First-principles data

With PBEsol, we obtain for PrMnTiSn2 in I-4m2, tetragonal (remark: doubtful) a ΔHf of -0.29 eV atom⁻¹.

With HSE06, we obtain for ordered Ge0.9Sn0.1 in I-4, tetragonal a ΔHf of 0.02 eV atom⁻¹.

With HSE06, we obtain for Ni5Co2Ag4 in Cm, monoclinic (remark: doubtful: it includes the strain energy of another functional's geometry) a ΔHf of 0.15 eV atom⁻¹.

With SevenNet-0 (machine-learned potential), we obtain for Ag7Ni in C2/m, monoclinic a ΔHf of 0.09 eV atom⁻¹.